Calculated properties

rev-vdW-DF2 gives atomic Co adsorbed on Al/Co-terminated CoAl(110) precovered with 2.2 I per nm² (0.91 nm² cell) a shortest bond from adsorbate Co to surface Co of 2.22 angstrom and a minimum adsorbate–surface Co–Al distance of 2.60 angstrom.